According to r2SCAN, LiOH (P2$_1$2$_1$2$_1$) has a D$_{calc}$ of 1.71 g/cc and an energy of cohesion of 3.88 eV per atom. Measurements on LiOH (P4/nmm) find a density of 1.45 g/cm³ (298 K) and a cohesive energy of 1111.1 kJ/mol (standard enthalpy of atomisation at 298 K).